First-principles data

ordered Ta1.5Nb1.5Ir [R32, rhombohedral]
functional: r²SCAN
mean Bader charge (Ta): 0.75 e
mean Bader charge (Nb): 0.78 e
mean Bader charge (Ir): -2.30 e

MgAs2O6 [P63/mcm, hexagonal]
functional: r²SCAN
mean Bader charge (Mg): 1.80 e
mean Bader charge (As): 2.91 e
mean Bader charge (O): -1.27 e